Calculated properties

AlN (wurtzite), Mg content 8.33% and Ta content 4.17% of cation sites, cell and ions relaxed to zero stress, one Al42Mg4Ta2N48 SQS cell, single ferroelectric domain
functional: r2SCAN+rVV10
remark: this method missed its lab check
piezoelectric constant d33: 7.2 pm/V
piezoelectric constant d31: -2.8 pm/V
piezoelectric constant d15: -2.6 pm/V
piezoelectric constant d33,f of a clamped film (along c): 5.23 pm/V

wurtzite GaN with Mg on 16.7% of the cation sites and Zr on 16.7% of the cation sites, stress-free, one quasi-random Ga32Mg8Zr8N48 cell, single domain
functional: PBEsol
remark: the same calculation in r2SCAN+rVV10 missed its lab check
piezoelectric constant d33: 12.1 pm/V
piezoelectric constant d31: -4.6 pm/V
piezoelectric constant d15: -4.0 pm/V
piezoelectric constant d33,f of a clamped film (along c): 7.81 pm/V

ZnO (wurtzite), Li content 25% and Ga content 25% of cation sites, cell and ions relaxed to zero stress, one Zn24Li12Ga12O48 SQS cell, single ferroelectric domain
functional: r2SCAN
remark: the same calculation in r2SCAN+rVV10 missed its lab check
piezoelectric constant d33: 11.9 pm/V
piezoelectric constant d31: -5.6 pm/V
piezoelectric constant d15: -12.1 pm/V
piezoelectric constant d33,f of a clamped film (along c): 7.02 pm/V

cobalt-doped HfO2 in the polar Pca2_1 phase, Co on 6.25% of cation sites with compensating V_O on 3.12% of O sites, no applied stress, random alloy modelled by one Hf30Co2O62 SQS, single-domain, axis convention: 1 the longest axis, 3 parallel to P on the fluorite-referenced branch
functional: r2SCAN+rVV10
remark: not checked against measurements
piezoelectric constant d33: -1.5 pm/V
piezoelectric constant d31: -2.5 pm/V
piezoelectric constant d32: -2.4 pm/V
piezoelectric constant d15: -2.7 pm/V
piezoelectric constant d24: 6.3 pm/V
piezoelectric constant d33,f of a clamped film (along c): -2.96 pm/V

wurtzite AlN with La on 33.3% of the cation sites, stress-free, one quasi-random Al32La16N48 cell, single domain
functional: r2SCAN
remark: the same calculation in r2SCAN+rVV10 missed its lab check
piezoelectric constant d33: 9.3 pm/V
piezoelectric constant d31: -5.5 pm/V
piezoelectric constant d15: -17.4 pm/V
piezoelectric constant d33,f of a clamped film (along c): 4.61 pm/V

indium-doped HfO2 in the polar Pca2_1 phase, In on 18.8% of cation sites with compensating V_O on 4.69% of O sites, no applied stress, random alloy modelled by one Hf26In6O61 SQS, single-domain, axis convention: 1 the longest axis, 3 parallel to P on the fluorite-referenced branch
functional: r2SCAN
remark: not checked against measurements; the polar phase is strongly distorted; functionals disagree widely
piezoelectric constant d33: 1.1 pm/V
piezoelectric constant d33,f of a clamped film (along c): 0.22 pm/V

polar Pca2₁ HfO2 with cation-site fractions of 3.12% In and 3.12% Ta, no applied stress, random alloy modelled by one Hf30InTaO64 SQS, single-domain, axis convention: 1 the longest axis, 3 parallel to P on the fluorite-referenced branch
functional: HSE06
remark: not checked against measurements
piezoelectric constant d33: -1.6 pm/V
piezoelectric constant d31: -4.6 pm/V
piezoelectric constant d32: -1.4 pm/V
piezoelectric constant d15: -3.7 pm/V
piezoelectric constant d24: 5.4 pm/V
piezoelectric constant d33,f of a clamped film (along c): -3.23 pm/V

polar orthorhombic (Pca2_1) Hf0.5Zr0.5O2, Al on 6.25% of cation sites, compensating O vacancies on 1.56% of O sites, uncompensated O vacancies on 3.12% of O sites, no applied stress, random alloy modelled by one Hf15Zr15Al2O61 SQS, single-domain, axis convention: 1 the longest axis, 3 parallel to P on the fluorite-referenced branch
functional: LDA
remark: not checked against measurements; uncertain, as one strain is very soft
piezoelectric constant d33: -3.0 pm/V
piezoelectric constant d31: -0.9 pm/V
piezoelectric constant d32: -1.2 pm/V
piezoelectric constant d15: -0.8 pm/V
piezoelectric constant d24: 12.0 pm/V